Simulation summary

HSE06-D3(BJ)//r2SCAN+rVV10 gives the reaction Sn(acac)* + Hacac(g) → Sn(acac)2* + H* (on O) at a top Sn atom (originally bonded to 5 O) on SnO2 (rutile, P4₂/mnm, clean (110) surface) (lateral cell area of 1.29 nm²) (remark: not checked against measurements; a state may be metastable; sensitive to the slab's thickness) a reaction energy for uptake of the ligand of 0.03 eV.